A surface Ru atom (bonded to 2 H and 9 Ru, and to Si of the adsorbate; level with the adsorbate-free surface's top heavy atom) beside intact adsorbed SiH3 on Ru(0001) surface with a monolayer of hydrogen adsorbed at fcc hollow sites (coverage = 0.99/nm2) was studied in r²SCAN ΔSCF on r²SCAN+rVV10 geometries (remark: its lab check passed, but had no case like this; a bond of the surface opens), where its Ru 3d5/2 core-level binding energy relative to EF (calibrated against one experimental peak) equals 279.69 eV, its EB(Ru 3d5/2) − EB(substrate Ru 3d5/2) equals -0.31 eV, its initial-state contribution to the substrate-referenced ruthenium 3d5/2 binding-energy shift equals -0.22 eV and its ΔBE_final(Ru 3d5/2) vs. substrate peak equals -0.09 eV.
Within DFT-HSE06, substitutional Li in C (carbon) (Fd-3m, #227) (total magnetic moment 3 μB for q = 0 and 2 μB for q = -1) (remark: the spin is unsure; such values missed their lab check) is found to have a lattice relaxation energy in charge state 0, starting from the relaxed structure of charge state -1 of 0.18 eV, a Huang-Rhys parameter for charge state 0, from the relaxed geometry of charge state -1 of 2.0, an effective phonon frequency ħΩ for charge state 0 in the 0/-1 configuration coordinate diagram of 90 meV, a lattice relaxation energy in charge state -1, starting from the relaxed structure of charge state 0 of 0.18 eV, a Huang-Rhys parameter for charge state -1, from the relaxed geometry of charge state 0 of 2.0 and an effective phonon frequency ħΩ for charge state -1 in the 0/-1 configuration coordinate diagram of 91 meV.
Within DD-PBE0 on HSE06 geometries, Ir on Hf's site in monoclinic HfO2 (P21/c) (charge 0, spin 1/2, about C1 symmetry, nucleus: Hf with 7 O at 2.04 to 2.22 Å, 3.18 Å from the atom with the most spin) is found to have a net unpaired spin inside the atomic Voronoi polyhedron of 0.002 electrons.
Within B2GP-PLYP-D3(BJ)//ωB97X-D3(BJ), the gas-phase dissociative electron attachment e⁻ + BBr3(NHMe2) → BBr2(NHMe2) + Br⁻ (remark: not checked against measurements) is found to have a thermochemical threshold at 0 K of 0.87 eV.
Within DFT-r2SCAN, an O atom (bonded to 1 In and 3 Ga; 3.17 Å from the defect) at interstitial H (charge -1; as a hydroxyl; nearest metals Ga at 2.5 Å, In at 2.7 Å, Ga at 2.8 Å, Ga at 3.0 Å and In at 3.1 Å) in amorphous In-Ga oxide (In:Ga = 1:2) (remark: such values missed their lab check; a learned potential made the glass; metals trap two of the electrons, and in HSE06 such forms are almost never as stable as charge +1) is found to have a ¹⁷O quadrupole coupling C_Q (eQV_zz/h) of 2.63 MHz and a ηQ of 0.48.
H2* → 2 H* on Co/Si-terminated CoSi(100) at 17.9 H nm⁻² precoverage (slab cell with a surface area of 1.17 nm²) was studied in RPBE//rev-vdW-DF2 (remark: not checked against measurements), where its energy of reaction with all species adsorbed separately equals 0.23 eV.
Within r²SCAN+rVV10//rev-vdW-DF2, bond cleavage in H2O* to yield OH* and H* on Rh(111) with an acetylacetonate adlayer of 1.9 ligands nm⁻² (1.57 nm² cell, acac: acetylacetonate) (remark: the same calculation in rev-vdW-DF2 missed its lab check on clean surfaces' barriers; the slab's lower magnetic state isn't used; the clean surface's cell may differ in width) is found to have a change in apparent activation energy relative to the clean surface, both measured from the gas phase of -0.21 eV.
Within harmonic transition-state theory on r²SCAN+rVV10//rev-vdW-DF2, CH3N(CH2)CH2* → CH2N(CH2)CH2* + H*, Al/Cu-terminated η2-CuAl(001), axes b < c < a (remark: the same calculation in rev-vdW-DF2 missed its lab check on barriers) is found to have a log10 of the forward rate constant in s⁻¹ at 200 °C of -1.0, a log10 of the forward rate constant in s⁻¹ at 300 °C of 1.5, a log10 of the forward rate constant in s⁻¹ at 400 °C of 3.3 and a log10 kb (s⁻¹ per site, unit coverages) at 300 °C of 7.2.